bismuth oxide (Bi₂O₃) [#159], -3.6% isotropic strain within the (0001) plane by MACE-MPA-0 (machine-learned potential) → energy relative to the unstrained cell 13.44 meV/atom, mean in-plane stress, positive in tension -3.974 GPa